## amorphous silicon strontium aluminum oxide (Sr/(Si+Sr+Al) = 0.08, Al/(Si+Sr+Al) = 0.06)
r²SCAN+rVV10 results
remark: a learned potential made the glass
density (d): 2.549 g/cm3
modulus of elasticity in tension: 67.7 GPa
average cation coordination number: 4.18
mean bond length ⟨d⟩: 1.757 angstrom
E_form: -3.01 eV atom⁻¹